First-principles data

Compound	Case	Functional	Remark	Result
an O vacancy near the interface of amorphous La2O3 on amorphous HfO2	0.5 Å into the amorphous HfO2 from interface 1, at a site bonded to 2 Hf + 2 La	HSE06	one site in one model; this method missed its lab check; includes rebonding	vertical trap level ET − EV(a-La2O3) for charge +1 → 0 4.60 eV; energy gained by relaxing the defect in charge state 0 from the geometry of charge state +1 0.98 eV; vertical trap level ET − EV(a-La2O3) for charge 0 → +1 2.51 eV; energy gained by relaxing the defect in charge state +1 from the geometry of charge state 0 1.11 eV; 1D configuration coordinate offset ΔQ, charge states +1/0 8.1 amu^½ Å
vacant O site near the boundary between non-crystalline La2O3 and non-crystalline SiO2	4.9 Å from interface 1 in a-La2O3, coordinated by 4 La	HSE06	one site in one model; the glass itself may hold the carrier; includes a wider rearrangement of the stack; the carrier is trapped on other atoms nearby; not converged with the cell's size; this method missed its lab check; includes rebonding	vertical trap level ET − EV(a-La2O3) for charge -1 → -2 4.91 eV; energy gained by relaxing the defect in charge state -2 from the geometry of charge state -1 0.43 eV; vertical trap level ET − EV(a-La2O3) for charge -2 → -1 3.96 eV; energy gained by relaxing the defect in charge state -1 from the geometry of charge state -2 0.51 eV; 1D configuration coordinate offset ΔQ, charge states -1/-2 4.5 amu^½ Å